Calculated properties

crystal & symmetry & system & functional & plasma frequency ωp of the free electrons [eV] \\
\hline
orthorhombic F₆I₂W & Fmmm & - & r²SCAN, from the optical spectrum & 4.62 \\
hexagonal C₆IrSiSr₂ & P6̄m2 & wavelength: 633, thickness: 10 & PBEsol, from the optical spectrum & 4.45 \\
cubic LuRh₃ & Pm3̄m & - & r²SCAN, from the optical spectrum & 5.86 \\
hexagonal GaMgPd & P6₃/mmc & - & r²SCAN, from the optical spectrum & 7.29 \\
hexagonal NbS₄Ta & P6̄m2 & wavelength: 633, thickness: 10 & r²SCAN, from the optical spectrum & 3.32 \\
NaIn2S3 & P-3m1 & - & r²SCAN+rVV10, from the optical spectrum & 3.67 \\
orthorhombic H₂Li₂Pt & Immm & wavelength: 633, thickness: 10 & r²SCAN, from the optical spectrum & 4.42 \\
orthorhombic B₃CMg₂ & Pmm2 & - & r²SCAN, from the optical spectrum & 6.04 \\
hexagonal Ca₂Mg₃Zn & P6₃/mmc & - & r²SCAN, from the optical spectrum & 4.06 \\
rhombohedral AlGeLi₃ & R3m & wavelength: 200, thickness: 10 & r²SCAN, from the optical spectrum & 3.51 \\
tetragonal Au₉Y & P4/m & - & r²SCAN, from the optical spectrum & 5.37 \\
orthorhombic Al₂MgSr & Cmcm & - & r²SCAN, from the optical spectrum & 4.04 \\
monoclinic BiPbTe₄ & P2/m & - & r²SCAN+rVV10, from the optical spectrum & 6.04 \\
orthorhombic CLu₂O₂Pt & Immm & - & r²SCAN+rVV10, from the optical spectrum & 4.79 \\
Na3MgP & P4/nmm & - & r²SCAN+rVV10, from the optical spectrum & 3.18 \\
trigonal InLiMg & P3m1 & - & r²SCAN, from the optical spectrum & 5.88 \\